First-principles data

With vdW-DF3-opt2, we obtain for a neutral Zr-site vacancy (V_Zr) in Sc3ZrO in Pm-3m (40-atom supercell, referenced to the pure elements) (remark: doubtful: it includes the strain energy of another functional's geometry) a formation energy of 1.00 eV.

Calculations on a neutral Ag antisite on the Mg site (Ag_Mg) (next to 6 Ag and 2 Mg) in Mg4Ag3 in R-3 (28-atom supercell, Ag-rich conditions) with PBEsol yield a formation energy of -0.29 eV.

With r²SCAN, we obtain for the (001) surface of WRh2 in I41/amd (17.2 Å film) a density of states within about 0.2 eV of the Fermi level of 0.704 states/eV per atom.

Calculations on a neutral Co-site vacancy (V_Co) in CoZnSnO4 in Imma (28-atom supercell, referenced to the pure elements) with r²SCAN yield a formation energy of 2.55 eV.

With PET-OMAD-S (machine-learned potential), we obtain for a substitutional Sb impurity at the Sn site (Sb_Sn) (8-fold site) in Ni6Cu4Sn3Bi in Cm (1 of 9 replaced) a substitution energy of 0.18 eV.

Calculations on Ge5Si2C9 in Pm with PBEsol yield a density of states within about 0.4 eV of the Fermi level of 0.146 states/eV per atom.

Calculations on Ta2Fe7NiRh2 in Pm (dopants far apart) with LDA yield a density of states within about 0.4 eV of the Fermi level of 1.098 states/eV per atom, a spin polarisation near the Fermi level of -2.42 %, a net spin moment of the cell of 23.09 μB and a largest spin moment on one atom of 1.708 μB.

With HSE06, we obtain for a neutral Cu antisite on the Ni site (Cu_Ni) in NiCu2In in P4/mmm (calculated in a cell of 32 atoms) a density of states within about 0.4 eV of the Fermi level of 0.330 states/eV per atom.

Calculations on Ba2VSe4 in P21/m with HSE06 yield a largest spin moment on one atom of 1.096 μB.

With PBEsol, we obtain for Fe8Co in I4/mmm a formation energy of 0.00 eV per atom.

With PBEsol, we obtain for a (100) film of Hf2Si (about 10 Å thick, with Zr for the outermost Hf) a theoretical band gap of 0.00 eV.

With PBEsol, we obtain for the (10-10) face of Zr6CO2 in P-31m (4.9 Å thin film) a surface energy of 1.73 J/m².

Calculations on a substitutional Ni impurity at the Li site (Ni_Li) in a sheet of LiH2N (Ni doping level: 25%) with r²SCAN (remark: doubtful: the cell isn't fully relaxed) yield a net spin moment of the cell of 1 μB and a largest spin moment on one atom of 0.968 μB.

With r2SCAN-L, we obtain for Rb4I7Cl in Amm2 (remark: doubtful) a hole mass (harmonic mean over directions) of 1.242 m_e.

Calculations on a neutral Pd-site vacancy (V_Pd) (site 2 of 4) in MoPd9Ag2 in P4/mmm (calculated in a cell of 24 atoms) with r²SCAN yield a density of states within about 0.4 eV of the Fermi level of 0.870 states/eV per atom.

With r2SCAN+D4, we obtain for Bi substituting for Te (site 2 of 3) in Cd5ZnSe3Te3 in P3m1 (1 in 9) (remark: doubtful) a net spin moment of the cell of 0.429 μB and a largest spin moment on one atom of 0.090 μB.